According to r2SCAN, Co4Rh4IrBe3 in P4/mmm has a mass density of 10.50 g cm⁻³, a cohesive energy of 5.23 eV atom⁻¹ and a DOS at EF of 0.638 per eV per atom.
According to HSE06, on optB86b-vdW's cells, Zn2ScAlSe5 in R3m, no. 160 has a HSE06 band gap change under 1% in-plane tensile strain of 53 meV.
At the r²SCAN+rVV10 level, TlGaSe2 in C2/c, no. 15 (remark: the crystal is unstable) shows a −ΔE_rxn for O2 uptake of 4.81 eV per molecule.
At the r²SCAN+rVV10 level, Ta2Te5 in Pnma shows an atomic volume of 28 A^3/atom.
According to r2SCAN, NaMnP in R-3m has a mass density of 3.04 g cm⁻³, a formation energy ΔEcp relative to the most competing phases of 139 meV per atom and a cohesive energy of 3.14 eV atom⁻¹. As measured, NaMnP (Cu2Sb type, P4/nmm) has a density of 3.13 g/cm³ (measured density).
At the r2SCAN level, Sr2Ga3Si4 in C2/m shows a mass density of 4.04 g cm⁻³, a formation energy ΔEcp relative to the most competing phases of 82 meV per atom, a cohesive energy of 3.74 eV atom⁻¹ and a DOS at EF of 0.16 per eV per atom.
At the r²SCAN+rVV10 level, Na4AlNH4 in P3m1 shows an atomic volume of 12 A^3/atom.
According to HSE06, BaBiPdNbO6 in R3, no. 146 has a calculated minimum direct band gap of 3.01 eV, a mass density of 7.39 g cm⁻³ and a formation energy ΔEcp relative to the most competing phases of 161 meV per atom.
At the r2SCAN level, Nb3V2O8 in P-1, no. 2 shows a shear modulus of 90 GPa and a modulus of elasticity in tension of 232 GPa.
According to r2SCAN, SrAg3GaSe4 in I222, no. 23 has an atomic volume of 24 A^3/atom.
According to r2SCAN, Ba2WS5 in Pnma has a calculated bandgap of 0.8 eV.
According to r2SCAN, Ru2Si3 in P2_1/c, no. 14 has a mass density of 6.94 g cm⁻³ and a cohesive energy of 5.93 eV atom⁻¹. Measurements on Ru2Si3 (orthorhombic Ru2Ge3 type, Pbcn) find a density of 6.96 g/cm³ (X-ray density).